Compound, Symmetry, System, Theory, Result
CdZn5SSe5, Cm, -, r²SCAN, lattice constant a 14.96 Å; lattice constant b 4.012 Å; lattice constant c 9.606 Å
B2 VRu, -, "Rh-on-vanadium substitution (Rh_V), 1/16 substitution", r²SCAN, lattice constant a 2.993 Å; mean distance from the doped site to its 8 nearest neighbours 2.746 Å; change in volume per atom 0.634 %